{"compound": "trigonal Dy2O2S", "space_group": "P-3m1, trigonal", "system": "(11-20) slab, 3.8 Å film", "method": "DFT (PBEsol)", "work function [eV]": 3.82}
{"compound": "tetragonal Pt2RhTi3", "space_group": "P4/mmm, tetragonal", "system": "(110) slab, 8.0 Å film", "method": "hybrid DFT (HSE06)", "work function [eV]": 4.12}
{"compound": "orthorhombic ZnIr3", "space_group": "Imm2, orthorhombic", "system": "(100) slab, 5.4 Å film", "method": "DFT (r2SCAN)", "work function [eV]": 4.92}
{"compound": "orthorhombic In2Ca2SrGe", "space_group": "Cmcm, orthorhombic", "system": "(010) slab, 11.7 Å film", "method": "DFT (r2SCAN)", "work function [eV]": 2.74}
{"compound": "tetragonal CoCaSb2", "space_group": "P4/nmm, tetragonal", "system": "(101) slab, 7.8 Å film", "method": "HISS", "work function [eV]": 4.79}
{"compound": "monoclinic ZnPdMg3", "space_group": "C2/m, monoclinic", "system": "(110) slab, 8.7 Å film", "method": "DFT (PBEsol)", "work function [eV]": 3.56}
{"compound": "orthorhombic Au4Ba3", "space_group": "Immm, orthorhombic", "system": "(100) slab, 10.9 Å film", "method": "DFT (r2SCAN)", "work function [eV]": 2.89}
{"compound": "hexagonal InAuSc", "space_group": "P6_3/mmc, hexagonal", "system": "(10-10) slab, 4.1 Å film", "method": "SOGGA", "work function [eV]": 3.21}
{"compound": "rhombohedral Cu3NiCo", "space_group": "R3m, rhombohedral", "system": "(11-20) slab, 7.4 Å film", "method": "HISS", "remark": "doubtful", "work function [eV]": 4.22}
{"compound": "trigonal Ni2ScLaSi2", "space_group": "P-3m1, trigonal", "system": "(11-20) slab, 6.2 Å film", "method": "HISS", "work function [eV]": 3.82}
{"compound": "CoCdOS", "system": "(100)-cut slab, about 11 Å thick (on the ordered crystal's own axes), with Zn for the outermost Cd", "method": "BEEF-vdW", "remark": "doubtful: the cells may differ in a second way, such as a distortion that only some of them made, so their differences needn't come from the stated change", "work function [eV]": 5.43}
{"compound": "AgLa2Si", "system": "(010)-cut slab, about 9 Å thick (on the ordered crystal's own axes), with Li for the outermost Ag", "method": "AM05", "work function [eV]": 2.12}